Simulation summary

The reaction Mo(cht)(CO)3 → C10H7MoO3* + H* (by C-H scission, on the surface's metal atoms; Mo(cht)(CO)3 = tricarbonyl(cycloheptatriene)molybdenum) at a full inhibitor layer of 3-hexyne (bound by hexyne → C6H9* + ½ H2; 2.8 per nm²), less one molecule per cell, on clean TiN (100) facet (10 Pa gas pressure, 1.78 nm² cell) was studied in transition-state theory on rev-vdW-DF2//r²SCAN+rVV10 (remark: not checked against measurements; from a constrained structure, not a true saddle; other bonds change too; with estimated vibrations), where its log10 of the reverse rate constant in s⁻¹ at 250 °C equals 9.3 and its log10 of the reaction probability per surface collision at 250 °C equals -12.7. Within transition-state theory on optB88-vdW//r²SCAN+rVV10, the reaction Hf(NMe2)4 → C8H23HfN4* + H* (by C-H scission, on the surface's metal atoms; Hf(NMe2)4 = tetrakis(dimethylamido)hafnium) at a full inhibitor layer of aniline (bound by aniline → C6H6N* + ½ H2; 3.5 per nm²) on W(110), with half a layer of O in threefold hollows (2×1) (1.70 nm² cell, gas at 10 Pa) (remark: not checked against measurements; a product has no bond to the surface, and might desorb; with estimated vibrations) is found to have a log10 of the reverse rate constant in s⁻¹ at 250 °C of 2.2.